Calculated properties

Q: What does PBEsol on HSE06 geometries give for a chlorine substitutional on oxygen neighboring an oxygen self-interstitial (Cl_O–O_i) in monoclinic zirconia (q = -2, S = 1/2, 3-fold coordinated O site with a mean Zr–O distance of 2.09 Å, approximate C1 symmetry)?
A: The net spin on all the Cl atoms is 0.01 electrons, the net spin on all the O atoms is 0.29 electrons and the net spin on all the Zr atoms is 0.69 electrons.

Q: What does DFT-HSE06 give for Cl on O's site next to Mg on Ga's site in beta-Ga2O3 in C2/m (charge +1, spin 1/2, on the O site with 3 Ga at a mean 1.91 Å and the Ga site with 6 O at a mean 2.00 Å, about C1 symmetry)?
A: The net spin on all the Cl atoms is 0.00 electrons, the net spin on all the Ga atoms is -0.01 electrons, the net spin on all the Mg atoms is 0.00 electrons and the net spin on all the O atoms is 1.02 electrons.